DFT results

LAK on r2SCAN geometries run on amorphous In-Zn oxide (In:Zn = 1:5), O atom (bonded to 1 In and 3 Zn at 1.91 to 2.22 Å) (the higher in coupling of 2 such), defect-free, quenched sample 4 (remark: such values missed their lab check; a learned potential made the glass) finished: quadrupole coupling C_Q of ¹⁷O = 3.44 MHz
r²SCAN run on a-InZnO (In:Zn = 1:1), O atom (bonded to 2 In and 1 Zn; to 3 In and 1 Zn without the defect; 3.30 Å from the defect) at an O vacancy (charge 0; the missing O was bonded to 1 In and 3 Zn; nearest metals In at 1.5 Å, Zn at 1.9 Å, Zn at 2.2 Å, Zn at 2.9 Å and Zn at 3.3 Å) (remark: such values missed their lab check; a learned potential made the glass; the sign means little, as η is near 1) finished: quadrupole coupling C_Q of ¹⁷O = -3.12 MHz, field-gradient asymmetry η = 0.91